First-principles data

compound; case; method; remark; thermochemical threshold energy at 0 K [eV]
dissociative (e,2e) reaction of gas-phase CHFI2 leading to neutral CFI2 and the H⁺ ion; -; ωB97M-V//ωB97X-D3(BJ); -; 17.48
Fe⁻ + O2CH channel in DEA to Fe(O2CH) in the gas phase; -; CCSD(T)//ωB97X-D3(BJ); "not checked against measurements; a ground state's spin is unsure"; 4.01
the gas-phase dissociative ionization e⁻ + Mg(NMe2)2 → Mg(NMe2) + NMe2⁺ + 2 e⁻; -; PBE0-D3(BJ)//ωB97X-D3(BJ); "not checked against measurements; a ground state's spin is unsure; the ion is taken intact, though it has a lower isomer"; 11.32
electron-impact ion-pair formation from gas-phase RuF(OH) yielding RuF⁺ and OH⁻; -; B2GP-PLYP-D3(BJ)//ωB97X-D3(BJ); not checked against measurements; 10.59
gas-phase ion-pair formation e⁻ + GeH(OMe) → Ge(OMe)⁺ + H⁻ + e⁻; -; B2GP-PLYP-D3(BJ)//ωB97X-D3(BJ); not checked against measurements; 8.72
gas-phase dissociative electron attachment e⁻ + SiH2(NsBu2) → SiH(NsBu2) + H⁻; -; ωB97M-V//ωB97X-D3(BJ); not checked against measurements; 1.27
gas-phase ion-pair formation e⁻ + SiH2(NEt2)2 → SiH2(NEt2)⁻ + NEt2⁺ (rearranged) + e⁻; -; B2GP-PLYP-D3(BJ)//ωB97X-D3(BJ); not checked against measurements; 8.03
the gas-phase ion-pair formation e⁻ + MoF2Cl2 → MoFCl2⁺ + F⁻ + e⁻; -; PBE0-D3(BJ)//ωB97X-D3(BJ); not checked against measurements; 10.39
gas-phase dissociative ionization e⁻ + AlH(nPr) → AlH + nPr⁺ (rearranged) + 2 e⁻; -; B2GP-PLYP-D3(BJ)//ωB97X-D3(BJ); not checked against measurements; 8.94
the gas-phase ion-pair formation e⁻ + SiH(OMe)3 → Si(OMe)3⁺ + H⁻ + e⁻; -; ωB97M-V//ωB97X-D3(BJ); not checked against measurements; 9.36
dissociative (e,2e) reaction of gas-phase MoH2F4 leading to neutral MoH2F3 and the F⁺ ion; -; CCSD(T)//ωB97X-D3(BJ); not checked against measurements; 20.98
dissociative electron capture by gaseous TaClBr to give TaCl + Br⁻; -; PBE0-D3(BJ)//ωB97X-D3(BJ); "not checked against measurements; includes a large, rough spin-orbit shift; a ground state's spin is unsure"; 1.36
dissociative electron capture by gaseous SiF2BrI to give SiFBrI + F⁻; -; PBE0-D3(BJ)//ωB97X-D3(BJ); not checked against measurements; 3.03
gas-phase ion-pair formation e⁻ + Ni(EtCp) → Ni⁺ + EtCp⁻ + e⁻; -; r²SCAN-D4//ωB97X-D3(BJ); not checked against measurements; 9.35
the gas-phase dissociative ionization e⁻ + PdH(acac) → Pd(acac)⁺ + H + 2 e⁻; acac: acetylacetonato; ωB97M-V//ωB97X-D3(BJ); not checked against measurements; 9.82
gas-phase dissociative ionization e⁻ + OtBu → tBu⁺ + O + 2 e⁻; parent molecule: tert-butoxyl radical; PBE0-D3(BJ)//ωB97X-D3(BJ); not checked against measurements; 10.60